r2SCAN-D4//ωB97X-D3(BJ) predicts that the gas-phase dissociative electron attachment e⁻ + Si(OMe)2(OEt) → Si(OMe)(OEt) + OCH3⁻ (remark: not checked against measurements) has a thermochemical threshold energy at 0 K of 1.51 eV.
PBE0-D3(BJ)//ωB97X-D3(BJ) predicts that the gas-phase dissociative electron attachment e⁻ + SiMe2(OEt)2 → SiMe(OEt)2⁻ + CH3 (remark: not checked against measurements) has a thermochemical threshold energy at 0 K of 2.87 eV.
ωB97M-V//ωB97X-D3(BJ) gives the gas-phase dissociative ionization e⁻ + HfCl2(OMe) → HfCl(OMe) + Cl⁺ + 2 e⁻ (remark: not checked against measurements; the spin-orbit correction may lower a closed shell slightly too much) a thermochemical threshold energy at 0 K of 18.01 eV.
ωB97M-V//ωB97X-D3(BJ) gives the gas-phase dissociative electron attachment e⁻ + Hf(NMe2)3(OEt) → Hf(NMe2)3 + OEt⁻ (remark: not checked against measurements) a thermochemical threshold energy at 0 K of 3.74 eV.
CCSD(T)//ωB97X-D3(BJ) gives the ionizing electron collision that splits a free IrO molecule to give O + Ir⁺ + 2e (remark: not checked against measurements; a large triples correction; a ground state's spin is unsure) a thermochemical threshold energy at 0 K of 13.30 eV.
ωB97M-V//ωB97X-D3(BJ) gives the gas-phase dissociative ionization e⁻ + TaCl5(NMe3) → TaCl5 + NMe3⁺ + 2 e⁻ (remark: not checked against measurements) a thermochemical threshold energy at 0 K of 8.84 eV.
B2GP-PLYP-D3(BJ)//ωB97X-D3(BJ) predicts that the dissociative attachment process e + FeOCl2 → O + FeCl2⁻ in the gas phase (remark: not checked against measurements; spin-contaminated) has a thermochemical threshold energy at 0 K of -0.62 eV.
PBE0-D3(BJ)//ωB97X-D3(BJ) predicts that the gas-phase dissociative ionization e⁻ + Ru(CO)3(thf) → Ru(CO)3 + THF⁺ + 2 e⁻ (thf: tetrahydrofuran) (remark: not checked against measurements) has a thermochemical threshold energy at 0 K of 10.29 eV.